SnPt6Co (P4/mmm, #123); PET-OMat-S (machine-learned potential); modulus of rigidity (Hill average) 52.41 GPa; polycrystalline Young's modulus (Hill) 144.7 GPa; elastic stiffness constant C11 256.1 GPa; elastic stiffness constant C12 176.7 GPa; elastic stiffness constant C13 174.4 GPa; elastic stiffness constant C33 246.5 GPa